Formula	Case	Method	Remark	net spin magnetization summed over all Hf sites [electrons]	net spin magnetization summed over all O sites [electrons]	net spin magnetization summed over all Ti sites [electrons]	net spin magnetization summed over all Y sites [electrons]
ferroelectric orthorhombic HfO2	complex of a Ti substitutional on Hf and an Y substitutional on Hf, spin-1/2 center with charge 0 and roughly C1 symmetry	DD-PBE0 on HSE06 geometries	a lower, rearranged state exists; the electron may be partly the host's own	-0.02	1.05	-0.04	0.00